Computed values

When ThSn<sub>2</sub> intermetallic [Cmcm, orthorhombic] is calculated with r²SCAN, the Sn 5p orbital occupancy per atom is 2.6 and the barycentre of the filled part of the Sn 5p band referenced to the Fermi energy is -2.40 eV.

When Zr2PtGe2 [P4/mbm] is calculated with r²SCAN, the Zr 4d orbital occupancy per atom is 3.1, the barycentre of the filled part of the Zr 4d band referenced to the Fermi energy is -2.70 eV, the Pt 5d orbital occupancy per atom is 8.9, the barycentre of the filled part of the Pt 5d band referenced to the Fermi energy is -4.16 eV, the Ge 4s orbital occupancy per atom is 1.3 and the barycentre of the filled part of the Ge 4s band referenced to the Fermi energy is -10.04 eV.

We ran r2SCAN+U on the rubidium potassium iron oxide Rb<sub>4</sub>K<sub>2</sub>Fe<sub>2</sub>O<sub>5</sub> [C2/m, monoclinic] and found that its Rb 4p orbital occupancy per atom is 5.9, its occupied Rb 4p band centre relative to the VBM is -11.28 eV, its K 3p orbital occupancy per atom is 5.9, its occupied K 3p band centre relative to the VBM is -13.36 eV, its Fe 3d orbital occupancy per atom is 6.1 and its occupied Fe 3d band centre relative to the VBM is -3.11 eV.

When Hf2TeS6 [C2/m] is calculated with r2SCAN+rVV10, the Hf 5d orbital occupancy per atom is 2.6, the Te 5s orbital occupancy per atom is 2.0, the occupied Te 5s band centre relative to the VBM is -11.11 eV, the Te 5p orbital occupancy per atom is 2.9, the S 3p orbital occupancy per atom is 4.6 and the occupied S 3p band centre relative to the VBM is -2.55 eV.

We ran r²SCAN on Ba<sub>2</sub>AgTeO<sub>6</sub> [I4/m, tetragonal] and found that its Ag 4d orbital occupancy per atom is 9.4, its occupied Ag 4d band centre relative to the VBM is -3.03 eV, its Ba 5p orbital occupancy per atom is 5.9, its occupied Ba 5p band centre relative to the VBM is -10.71 eV, its Te 5s orbital occupancy per atom is 0.7 and its occupied Te 5s band centre relative to the VBM is -9.36 eV.

When the gallium niobium sulfide GaNbS<sub>2</sub> [P-6m2, hexagonal] is calculated with r²SCAN, the Ga 4s orbital occupancy per atom is 1.7, the barycentre of the filled part of the Ga 4s band referenced to the Fermi energy is -4.76 eV, the Ga 4p orbital occupancy per atom is 1.2, the Nb 4d orbital occupancy per atom is 4.2, the barycentre of the filled part of the Nb 4d band referenced to the Fermi energy is -3.36 eV and the S 3p orbital occupancy per atom is 4.4.

When RaSr3Co4O12 [P1] is calculated with r2SCAN+U, the Co 3d orbital occupancy per atom is 6.9, the occupied Co 3d band centre relative to the VBM is -3.34 eV, the O 2p orbital occupancy per atom is 5.0 and the occupied O 2p band centre relative to the VBM is -2.34 eV.

When the chromium iron gallium carbide CrFeGaC [P-3m1, trigonal] is calculated with r²SCAN, the Cr 3d orbital occupancy per atom is 5.0, the barycentre of the filled part of the Cr 3d band referenced to the Fermi energy is -2.59 eV, the Fe 3d orbital occupancy per atom is 6.7, the barycentre of the filled part of the Fe 3d band referenced to the Fermi energy is -2.62 eV, the Ga 4s orbital occupancy per atom is 1.2 and the barycentre of the filled part of the Ga 4s band referenced to the Fermi energy is -6.59 eV.

When the copper chromium titanium sulfide Cu<sub>2</sub>CrTi<sub>3</sub>S<sub>8</sub> [R-3m, rhombohedral] is calculated with r²SCAN, the S 3p orbital occupancy per atom is 4.7 and the barycentre of the filled part of the S 3p band referenced to the Fermi energy is -4.09 eV.

We ran r2SCAN+U on the magnesium iron rhodium oxide MgFeRhO<sub>4</sub> [P4<sub>1</sub>22, tetragonal] and found that its Fe 3d orbital occupancy per atom is 5.7, its occupied Fe 3d band centre relative to the VBM is -6.42 eV, its Rh 4d orbital occupancy per atom is 7.3, its occupied Rh 4d band centre relative to the VBM is -2.42 eV, its O 2p orbital occupancy per atom is 5.1 and its occupied O 2p band centre relative to the VBM is -4.20 eV.

We ran r²SCAN on the palladium chromium titanium oxide PdCrTiO<sub>6</sub> [P4<sub>2</sub>nm, tetragonal] and found that its Pd 4d orbital occupancy per atom is 7.8, its occupied Pd 4d band centre relative to the VBM is -4.38 eV, its Cr 3d orbital occupancy per atom is 3.9, its occupied Cr 3d band centre relative to the VBM is -3.26 eV, its Ti 3d orbital occupancy per atom is 1.9 and its occupied Ti 3d band centre relative to the VBM is -4.18 eV.

When Tb<sub>3</sub>Ni<sub>6</sub>Ga<sub>2</sub> intermetallic [Im-3m, cubic] is calculated with r²SCAN, the Tb 5d orbital occupancy per atom is 2.3, the barycentre of the filled part of the Tb 5d band referenced to the Fermi energy is -2.49 eV, the Ni 3d orbital occupancy per atom is 8.9, the barycentre of the filled part of the Ni 3d band referenced to the Fermi energy is -2.02 eV, the Ga 4s orbital occupancy per atom is 1.2 and the barycentre of the filled part of the Ga 4s band referenced to the Fermi energy is -7.35 eV.

When PdCu<sub>4</sub>Zn intermetallic [C2/m, monoclinic] is calculated with r²SCAN, the Pd 4d orbital occupancy per atom is 9.5, the barycentre of the filled part of the Pd 4d band referenced to the Fermi energy is -3.31 eV, the Cu 3d orbital occupancy per atom is 9.8, the barycentre of the filled part of the Cu 3d band referenced to the Fermi energy is -2.95 eV, the Zn 3d orbital occupancy per atom is 10 and the barycentre of the filled part of the Zn 3d band referenced to the Fermi energy is -7.62 eV.

When Ta<sub>2</sub>WMo<sub>8</sub> intermetallic [C2/m, monoclinic] is calculated with r²SCAN, the Ta 5d orbital occupancy per atom is 3.9, the barycentre of the filled part of the Ta 5d band referenced to the Fermi energy is -2.42 eV, the W 5d orbital occupancy per atom is 4.8, the barycentre of the filled part of the W 5d band referenced to the Fermi energy is -2.93 eV, the Mo 4d orbital occupancy per atom is 5.2 and the barycentre of the filled part of the Mo 4d band referenced to the Fermi energy is -2.73 eV.

When Mg<sub>6</sub>MnPt<sub>5</sub> intermetallic [Immm, orthorhombic] is calculated with r²SCAN, the Mn 3d orbital occupancy per atom is 5.6, the barycentre of the filled part of the Mn 3d band referenced to the Fermi energy is -3.41 eV, the Pt 5d orbital occupancy per atom is 9.4 and the barycentre of the filled part of the Pt 5d band referenced to the Fermi energy is -3.38 eV.

We ran r²SCAN on LaIr2Si2 [P4/nmm] and found that its La 5d orbital occupancy per atom is 2.2, its barycentre of the filled part of the La 5d band referenced to the Fermi energy is -3.06 eV, its La 4f orbital occupancy per atom is 0.2, its barycentre of the filled part of the La 4f band referenced to the Fermi energy is -2.18 eV, its Ir 5d orbital occupancy per atom is 8.1 and its barycentre of the filled part of the Ir 5d band referenced to the Fermi energy is -3.29 eV.

We ran r²SCAN on FeHf5Te3 [Pnma] and found that its Fe 3d orbital occupancy per atom is 6.8, its barycentre of the filled part of the Fe 3d band referenced to the Fermi energy is -2.23 eV, its Hf 5d orbital occupancy per atom is 3.1, its barycentre of the filled part of the Hf 5d band referenced to the Fermi energy is -2.23 eV, its Te 5s orbital occupancy per atom is 1.7 and its barycentre of the filled part of the Te 5s band referenced to the Fermi energy is -12.07 eV.

We ran r²SCAN on CuZn2 [Cmcm] and found that its Cu 3d orbital occupancy per atom is 9.8, its barycentre of the filled part of the Cu 3d band referenced to the Fermi energy is -3.35 eV, its Zn 3d orbital occupancy per atom is 10 and its barycentre of the filled part of the Zn 3d band referenced to the Fermi energy is -7.85 eV.

We ran r2SCAN+rVV10 on the rubidium rhodium bismuth antimonide RbRh<sub>2</sub>BiSb [I4mm, tetragonal] and found that its Bi 6p orbital occupancy per atom is 3.4, its barycentre of the filled part of the Bi 6p band referenced to the Fermi energy is -3.35 eV, its Sb 5s orbital occupancy per atom is 1.6, its barycentre of the filled part of the Sb 5s band referenced to the Fermi energy is -10.05 eV, its Sb 5p orbital occupancy per atom is 3.5 and its barycentre of the filled part of the Sb 5p band referenced to the Fermi energy is -3.58 eV.

When Zr2Ni4InAl [P-3m1] is calculated with r²SCAN, the Zr 4d orbital occupancy per atom is 3.1, the barycentre of the filled part of the Zr 4d band referenced to the Fermi energy is -2.32 eV, the Ni 3d orbital occupancy per atom is 8.8, the barycentre of the filled part of the Ni 3d band referenced to the Fermi energy is -1.97 eV, the In 5s orbital occupancy per atom is 1.2 and the barycentre of the filled part of the In 5s band referenced to the Fermi energy is -6.53 eV.

We ran r²SCAN on SrLa<sub>7</sub> intermetallic [Immm, orthorhombic] and found that its La 5d orbital occupancy per atom is 2.3, its barycentre of the filled part of the La 5d band referenced to the Fermi energy is -0.93 eV, its La 4f orbital occupancy per atom is 0.1 and its barycentre of the filled part of the La 4f band referenced to the Fermi energy is -0.67 eV.

We ran r2SCAN+U+rVV10 on MnOCl [P2<sub>1</sub>/m, monoclinic] and found that its Mn 3d orbital occupancy per atom is 5.0, its occupied Mn 3d band centre relative to the VBM is -3.66 eV, its O 2p orbital occupancy per atom is 5.0, its occupied O 2p band centre relative to the VBM is -3.74 eV, its Cl 3p orbital occupancy per atom is 5.5 and its occupied Cl 3p band centre relative to the VBM is -2.21 eV.

We ran r²SCAN on Ti<sub>6</sub>Nb<sub>5</sub>Au intermetallic [Immm, orthorhombic] and found that its Ti 3d orbital occupancy per atom is 2.9, its barycentre of the filled part of the Ti 3d band referenced to the Fermi energy is -1.24 eV, its Nb 4d orbital occupancy per atom is 4.5, its barycentre of the filled part of the Nb 4d band referenced to the Fermi energy is -1.52 eV, its Au 5d orbital occupancy per atom is 9.5 and its barycentre of the filled part of the Au 5d band referenced to the Fermi energy is -5.37 eV.

When the potassium zinc nickel fluoride K<sub>3</sub>Zn<sub>2</sub>NiF<sub>9</sub> [P-3m1, trigonal] is calculated with r2SCAN+U, the F 2p orbital occupancy per atom is 5.8 and the occupied F 2p band centre relative to the VBM is -2.96 eV.

We ran r2SCAN+rVV10 on C<sub>3</sub>H<sub>5</sub>BrN<sub>2</sub>O [P2<sub>1</sub>/c, monoclinic] and found that its C 2p orbital occupancy per atom is 2.7, its occupied C 2p band centre relative to the VBM is -5.45 eV, its H 1s orbital occupancy per atom is 0.6, its occupied H 1s band centre relative to the VBM is -7.36 eV, its O 2p orbital occupancy per atom is 4.5 and its occupied O 2p band centre relative to the VBM is -4.79 eV.

We ran r²SCAN on Zr<sub>4</sub>Fe<sub>3</sub>Ru intermetallic [P4/mmm, tetragonal] and found that its Zr 4d orbital occupancy per atom is 3.1, its barycentre of the filled part of the Zr 4d band referenced to the Fermi energy is -2.27 eV, its Fe 3d orbital occupancy per atom is 6.9, its barycentre of the filled part of the Fe 3d band referenced to the Fermi energy is -1.58 eV, its Ru 4d orbital occupancy per atom is 7.4 and its barycentre of the filled part of the Ru 4d band referenced to the Fermi energy is -2.62 eV.

When the chromium carbide Cr<sub>5</sub>C<sub>2</sub> [C2/c, monoclinic] is calculated with r²SCAN, the Cr 3d orbital occupancy per atom is 5.1, the barycentre of the filled part of the Cr 3d band referenced to the Fermi energy is -2.52 eV, the C 2p orbital occupancy per atom is 3.3 and the barycentre of the filled part of the C 2p band referenced to the Fermi energy is -5.11 eV.

We ran r²SCAN on Ca2PdSi2 [P4/mbm] and found that its Pd 4d orbital occupancy per atom is 9.4, its barycentre of the filled part of the Pd 4d band referenced to the Fermi energy is -3.53 eV, its Si 3p orbital occupancy per atom is 3.5 and its barycentre of the filled part of the Si 3p band referenced to the Fermi energy is -2.54 eV.

When HoPSe<sub>4</sub> [P-1, triclinic] is calculated with r2SCAN+rVV10, the Ho 5d orbital occupancy per atom is 1.8, the P 3p orbital occupancy per atom is 2.9, the Se 4p orbital occupancy per atom is 4.4 and the occupied Se 4p band centre relative to the VBM is -2.26 eV.

When the hafnium aluminum silicide Hf<sub>2</sub>AlSi [Amm2, orthorhombic] is calculated with r²SCAN, the Hf 5d orbital occupancy per atom is 3.2, the barycentre of the filled part of the Hf 5d band referenced to the Fermi energy is -2.00 eV, the Al 3p orbital occupancy per atom is 2.3, the barycentre of the filled part of the Al 3p band referenced to the Fermi energy is -3.16 eV, the Si 3p orbital occupancy per atom is 3.0 and the barycentre of the filled part of the Si 3p band referenced to the Fermi energy is -3.41 eV.

We ran r²SCAN on the molybdenum chromium gallium carbide MoCrGaC [P-6m2, hexagonal] and found that its Ga 4p orbital occupancy per atom is 2.1, its barycentre of the filled part of the Ga 4p band referenced to the Fermi energy is -3.63 eV, its C 2p orbital occupancy per atom is 3.2 and its barycentre of the filled part of the C 2p band referenced to the Fermi energy is -5.11 eV.

When Y<sub>2</sub>RhIr intermetallic [Fm-3m, cubic] is calculated with r²SCAN, the Y 4d orbital occupancy per atom is 2.0, the barycentre of the filled part of the Y 4d band referenced to the Fermi energy is -2.61 eV, the Rh 4d orbital occupancy per atom is 8.5, the barycentre of the filled part of the Rh 4d band referenced to the Fermi energy is -2.28 eV, the Ir 5d orbital occupancy per atom is 8.1 and the barycentre of the filled part of the Ir 5d band referenced to the Fermi energy is -2.54 eV.